Crystal, Case, Method, Remark, ⁶⁷Zn quadrupole coupling constant (C_Q) [MHz]
amorphous InGaZnO4 generated with a cooling rate of 3 K/ps, "Zn atom (bonded to 4 O at 1.92 to 2.39 Å), defect-free, quenched sample 1", LAK on r²SCAN geometries, such values missed their lab check; a learned potential made the glass, 37.5